Computed values

According to DFT-r2SCAN, a neutral Au-on-Ag antisite in Au3Ag2Bi3 in P63/mcm (32-atom cell, from the pure elements) has an E_f of 0.09 eV.

At the r2SCAN+rVV10 level, intermetallic Ti3TaMn2 in P4/mmm shows a density of states within about 0.2 eV of the Fermi energy of 0.997 states/eV per atom.

At the optB88-vdW level, As_Se (next to 1 Bi and 5 Sb) in Bi2Sb4Se3Te6 in P1 (1 in 6) shows a calculated energy gap between occupied and unoccupied states of 0.000 eV.

According to DFT (LDA), neutral V_O in BaP2O4H4 in Ccce (44-atom cell) has a calculated largest eigenvalue gap in the neighborhood of the Fermi level of 3.280 eV and a calculated energy gap between occupied and unoccupied states of 3.280 eV.

At the HISS level, V2Co3 in P21/m shows a density of states within about 0.4 eV of the Fermi energy of 0.455 states/eV per atom.

At the r2SCAN+D3(BJ) level, neutral V_Sc in intermetallic ScPd2Ag in P4/mmm (32-atom cell) shows a density of states within about 0.4 eV of the Fermi energy of 0.158 states/eV per atom.

According to DFT (LDA), Mn2Co3NiAu2N in Fmm2 has a density of states within about 0.4 eV of the Fermi energy of 0.971 states/eV per atom, a spin polarisation near the Fermi level of -14.50 % and a largest atomic spin magnetic moment of 2.768 Bohr magnetons.

At the DFT-PBEsol level, a (010) slab of tungsten indium oxide WInO4 in Cmmm (10.5 Å film) shows an E_surf of 0.73 J/m2.

At the DFT-PBEsol level, In_W in intermetallic WRh3 in P63/mmc (1 in 6) (remark: doubtful: the average over energy may be far from the value at the Fermi level itself, and can even change the other way) shows a density of states within about 0.4 eV of the Fermi energy of 0.708 states/eV per atom.

At the PBEsol+DMFT level, 2H-BaNiO3 in P63/mmc shows a maximum PM-phase persistent d-shell moment of 0.029 Bohr magnetons and a largest instantaneous d-shell moment m_inst of 1.176 Bohr magnetons.

At the DFT-HSE06 level, MgCdZn8Te10 in P1 shows a calculated largest eigenvalue gap in the neighborhood of the Fermi level of 2.118 eV and a calculated energy gap between occupied and unoccupied states of 2.118 eV.

According to HSE03, neutral V_Ir (site 3 of 3) in intermetallic W2Mo2Ir3Pt in Pmm2 (32-atom cell) has a density of states within about 0.4 eV of the Fermi energy of 0.503 states/eV per atom.